Computed values

[HSEsol] Sc4S in R-3m: calculated energy band gap = 0.00 eV